{"compound": "HfTaNi4Si4", "space_group": "Cmmm", "method": "r²SCAN", "average nearest-neighbor distance around Ta (CN = 16) [Å]": 2.932}
{"compound": "Co4ZrTaSi4", "space_group": "Cmmm, no. 65", "method": "r²SCAN", "average nearest-neighbor distance around Ta (CN = 16) [Å]": 2.924}